Q: What does DFT-r2SCAN give for Ag2BaF6Pd [C2/m]?
A: The theoretical smallest valence-to-conduction band separation at the same k-point is 1.76 eV.